DFT results

[r2SCAN ΔSCF on r2SCAN+rVV10 geometries] F-covered α-cristobalite SiO2(101) (F coverage = 4.9 nm⁻²), C atom (bonded to 3 H and C; C-C 1.53 Å; one of 3 alike) of intact adsorbed Hf(NEtMe)4, coverage 0.61 × 10¹⁴ cm⁻² (remark: not checked against measurements): ΔBE(C 1s) vs. C bonded to 3 H and 1 C in Hf(NEtMe)4(g) = 0.52 eV, initial-state part of the C 1s binding-energy shift relative to C bonded to 3 H and C in gas-phase Hf(NEtMe)4 = 0.99 eV, C 1s core-level shift, final-state (screening) term, referenced to C bound to 3 H and C in gaseous TEMAH = -0.47 eV
[PBEsol ΔSCF on r2SCAN+rVV10 geometries] amorphous Al2O3 with 7.2 OH per nm², C atom (bonded to H and 2 C; one of 3 alike) of intact adsorbed pyridine, coverage 0.90 per nm² (remark: not checked against measurements; one small patch, and a learned potential made the glass; the surface is metastable, as it has a lower form): core-level C 1s binding-energy shift relative to C bonded to H and 2 C in gaseous pyridine, a mean over 3 such atoms = 0.13 eV
[r2SCAN ΔSCF on r2SCAN+rVV10 geometries] bare Ge(100) slab with p(2×2) dimer buckling, C atom (bonded to 2 C and O) of intact adsorbed hexafluoroacetylacetone (enol), coverage 0.78 × 10¹⁴ cm⁻² (remark: not checked against measurements; less sure, as electrons probably drifted into a level that the hole pulls down): C 1s binding energy shift relative to C bonded to O and 2 C in gas-phase Hhfac (heavy-atom neighbors at 1.23, 1.43 and 1.54 Å) = -3.55 eV, final-state (screening) part of the C 1s shift (relative to C bonded to O and 2 C in gaseous Hhfac, 1.23, 1.43 and 1.54 Å from its heavy neighbours) = -2.23 eV
[PBEsol ΔSCF on r2SCAN+rVV10 geometries] Pt(111) (clean surface), C atom (in C12H9Co2O6; bonded to 3 H and C; one of 3 alike) of reacted dicobalt hexacarbonyl tert-butylacetylene (split into C12H9Co2O6 (on Pt) and H (on Pt)), coverage 0.94 × 10¹⁴ cm⁻² (remark: not checked against measurements; other products may be lower; a charge-transfer final state, so the main line may lie higher): core-level C 1s binding-energy shift (relative to C bonded to 3 H and C in gaseous CCTBA, after adding the adsorbate-free surface's work function) = -0.97 eV